Simulation summary

Compound & Space group & Case & Method & Result \\
\hline
Cd4S3Se & P3m1 & - & PBE & E_f -0.63 eV atom⁻¹ \\
MoVNbO8 & Cm, monoclinic & -1% uniaxial strain parallel to [001] & PBEsol & me* 0.99 m_e \\
SnGe2SeTe2 & Imm2, orthorhombic & (001) biaxial strain, ε = +3.6% & PBE & atomic volume 29.7 Å^3/atom \\
C15 Pt2Na & - & - & r²SCAN & bulk elastic modulus 131 GPa \\